Within LAK on r2SCAN geometries, a Zn atom (bonded to 4 O; 3.92 Å from the defect) at an O vacancy holding one H (charge +1; as H on metal; the missing O was bonded to 1 Ga and 3 Zn; nearest metals Zn at 1.9 Å, Ga at 2.0 Å, Zn at 2.0 Å, Zn at 2.4 Å and Zn at 3.1 Å) in amorphous GaZnO_x (Ga/Zn = 1/5) (remark: such values missed their lab check; a learned potential made the glass) is found to have a ⁶⁷Zn quadrupole coupling C_Q (eQV_zz/h) of 14.1 MHz.
Within LAK on r2SCAN geometries, a Zn atom (bonded to 4 O; 3.08 Å from the defect) at an O vacancy holding one H (charge +1; as H on metal; the missing O was bonded to 1 In and 3 Zn; nearest metals In at 1.8 Å, Zn at 2.1 Å, Zn at 2.3 Å, Zn at 3.1 Å and Zn at 3.3 Å) in amorphous InZnO_x (In/Zn = 1/1) (remark: such values missed their lab check; a learned potential made the glass; includes a lasting rearrangement of the glass) is found to have a ⁶⁷Zn quadrupole coupling C_Q (eQV_zz/h) of 51.5 MHz.
Within LAK on r2SCAN geometries, a Zn atom (bonded to 5 O; 3.33 Å from the defect) at an O vacancy holding one H (charge -1; as H on metal; the missing O was bonded to 1 In and 2 Zn; nearest metals Zn at 1.2 Å, In at 1.8 Å, Zn at 2.0 Å, Zn at 3.2 Å and Zn at 3.3 Å) in amorphous multicomponent oxide with In, Ga and Zn cations in a mole ratio of 2:1:3 (remark: such values missed their lab check; a learned potential made the glass; it may ionize in a larger cell; metals trap two of the electrons, and in HSE06 such forms are almost never as stable as charge +1) is found to have a ⁶⁷Zn quadrupole coupling C_Q (eQV_zz/h) of -5.1 MHz.
A Zn atom (bonded to 4 O; 2.66 Å from the defect) at interstitial H (charge +1; as a hydroxyl; nearest metals Zn at 2.2 Å, Zn at 2.3 Å, Zn at 2.5 Å, Zn at 2.7 Å and Zn at 2.7 Å) in amorphous InZnO_x (In/Zn = 1/3) was studied in DFT (r2SCAN) (remark: such values missed their lab check; a learned potential made the glass), where its ⁶⁷Zn quadrupole coupling C_Q (eQV_zz/h) equals 21.1 MHz and its quadrupole asymmetry parameter η equals 0.69.
Within DFT (r2SCAN), a Zn atom (bonded to 4 O at 1.91 to 2.01 Å) in amorphous multicomponent oxide with In, Ga and Zn cations in a mole ratio of 1:1:2 (quenched sample no. 8, free of defects) (remark: such values missed their lab check; a learned potential made the glass) is found to have a ⁶⁷Zn quadrupole coupling C_Q (eQV_zz/h) of 43.3 MHz and a quadrupole asymmetry parameter η of 0.10.
Within DFT (r2SCAN), a Zn atom (bonded to 4 O; 3.93 Å from the defect) at interstitial H (charge +1; as a hydroxyl; nearest metals Zn at 2.4 Å, Zn at 2.5 Å, Zn at 2.5 Å, Zn at 2.7 Å and In at 3.2 Å) in amorphous multicomponent oxide with In, Ga and Zn cations in a mole ratio of 1:1:4 (remark: such values missed their lab check; a learned potential made the glass) is found to have a ⁶⁷Zn quadrupole coupling C_Q (eQV_zz/h) of 24.9 MHz and a quadrupole asymmetry parameter η of 0.81.
Within DFT (r2SCAN), a Zn atom (bonded to 4 O; 2.34 Å from the defect) at an O vacancy (charge +2; the missing O was bonded to 1 In and 3 Zn; nearest metals Zn at 2.1 Å, Zn at 2.3 Å, In at 2.6 Å, Zn at 2.9 Å and Zn at 2.9 Å) in amorphous In-Zn oxide (In:Zn = 1:2) (remark: such values missed their lab check; a learned potential made the glass) is found to have a ⁶⁷Zn quadrupole coupling C_Q (eQV_zz/h) of 20.5 MHz and a quadrupole asymmetry parameter η of 0.61.
A Zn atom (with a share of the trapped electrons; neighbours O at 1.89, 2.03 and 2.28 Å; nearest metal Zn at 2.47 Å; 3.88 Å from the defect) at interstitial H (charge -1; as a hydroxyl; nearest metals Zn at 2.4 Å, Zn at 2.4 Å, Zn at 2.7 Å, Zn at 2.9 Å and Ga at 3.3 Å) in amorphous GaZnO_x (Ga/Zn = 1/2) was studied in LAK on r2SCAN geometries (remark: such values missed their lab check; a learned potential made the glass; metals trap two of the electrons, and in HSE06 such forms are almost never as stable as charge +1; includes a lasting rearrangement of the glass), where its ⁶⁷Zn quadrupole coupling C_Q (eQV_zz/h) equals 33.6 MHz and its quadrupole asymmetry parameter η equals 0.60.